Task: estimate the r²SCAN+rVV10 result for K2Mo6Se3S3 (P-3).
Answer: modulus of elasticity in shear 24 GPa and Young's modulus of elasticity 61 GPa

Q: What does rev-vdW-DF2 give for MoS2 (P-62c, No. 190)?
A: The sliding energy barrier is 0.17 meV Å⁻² and the interlayer sliding barrier (at the harder gap if there are two) is 0.17 meV Å⁻².

Task: estimate the r²SCAN+U result for MnTi4O10 (I41/a).
Answer: average volume per atom 11.2 Å3/atom

Q: What does DFT-HSE06 give for CaBeO2 (P3121)?
A: The computed smallest valence-to-conduction band separation at the same k-point is 7.08 eV.

Task: estimate the DFT-r2SCAN result for the CrFe2Co4Pt9 (0 0 1) surface (P4/mmm, No. 123).
Answer: surface energy γ 2.02 J m⁻²

Task: estimate the r²SCAN+rVV10 result for K4Sn3GeO6 (R3, No. 146).
Answer: average volume per atom 19.7 Å3/atom

Q: What does DFT-r2SCAN give for Zr2O3(OH)2 (P2_1/c, No. 14)?
A: The E_f is -2.81 eV atom⁻¹.

Q: What does DFT-r2SCAN give for ScZr2VN4 (I4/mmm, No. 139)?
A: The modulus of elasticity in shear is 171 GPa and the Young's modulus of elasticity is 415 GPa.